Calculated properties

cubic perovskite TlNiF3 by r²SCAN -> formation energy -2.14 eV atom⁻¹
ordered Zr0.5Ti0.5TaNb2Ge2 in Pmm2, orthorhombic by r²SCAN -> formation energy -0.50 eV atom⁻¹
ZrTaMo4 in Cmmm by rMS-RPBEl (remark: doubtful: it includes the strain energy of another functional's geometry) -> formation energy -0.10 eV atom⁻¹
VAlO3 in P6_3/mmc, hexagonal by GGA-PBEsol -> formation energy -2.65 eV atom⁻¹
RuCo2IrRh2Al6 in Pmm2, orthorhombic by r2SCAN+rVV10 -> formation energy -0.87 eV atom⁻¹
LaAuGe in P63/mmc by GGA-PBEsol -> formation energy -0.90 eV atom⁻¹
Mo2RhNi5 in Amm2, orthorhombic by PET-OMat-S (machine-learned potential) -> formation energy -0.07 eV atom⁻¹
ordered Mg2SI1.5Br0.5 in Cm, monoclinic by r2SCAN+D3(BJ)-ATM -> formation energy -1.60 eV atom⁻¹
LaY2Co2B2P3 in I4/mmm by GGA-PBEsol -> formation energy -0.87 eV atom⁻¹
IrPd2AgO6 in R3, rhombohedral by GGA-PBEsol -> formation energy -0.41 eV atom⁻¹
shcherbinaite (V2O5) by r2SCAN+D3(BJ) -> formation energy -2.45 eV atom⁻¹ [experimental value: formation enthalpy -1552 kJ/mol (298 K)]
NaAuTe2 in C2/m by GGA-PBEsol -> formation energy -0.39 eV atom⁻¹